Computed values

ordered In0.2Ga0.6Al0.2N in Imm2, neutral In monovacancy (V_In), cell size N_atoms = 50 / PBEsol (remark: doubtful: the run may have ended in a false, metastable or unconverged electronic or spin state) / total spin magnetic moment of the cell 1 μ_B / largest local magnetic moment (spin contribution) 0.469 μ_B
CrS3Sc in R-3, neutral Sc monovacancy (V_Sc), cell size N_atoms = 30 / PBEsol / total spin magnetic moment of the cell 15 μ_B / largest local magnetic moment (spin contribution) 2.657 μ_B
TlSnCl3 in R3c, Bi substituting for Sn, 1 in 6 / r²SCAN (remark: doubtful) / total spin magnetic moment of the cell 1 μ_B
lithium metatitanate (Li2TiO3) in C2/c, neutral antisite Li on the Ti sublattice (Li_Ti), cell size N_atoms = 36 / r²SCAN / total spin magnetic moment of the cell 3 μ_B / largest local magnetic moment (spin contribution) 0.558 μ_B
alpha-molybdenum trioxide, Pd at the Mo position (Pd_Mo), doped with 25% palladium / optB86b-vdW / total spin magnetic moment of the cell 2.055 μ_B / largest local magnetic moment (spin contribution) 0.739 μ_B
wurtzite magnesium selenide, P at the Se position (P_Se), substituted fraction x = 1/24 / PBEsol / total spin magnetic moment of the cell 1 μ_B / largest local magnetic moment (spin contribution) 0.399 μ_B
wurtzite CdSe in P63mc, Pd substituting for Cd, 1 in 18 / AM05 / total spin magnetic moment of the cell 1.995 μ_B / largest local magnetic moment (spin contribution) 0.726 μ_B
Br4Li2Mn in Cmmm, Pt at the Li position (Pt_Li), substituted fraction x = 1/8 / PBEsol / total spin magnetic moment of the cell 21 μ_B / largest local magnetic moment (spin contribution) 4.473 μ_B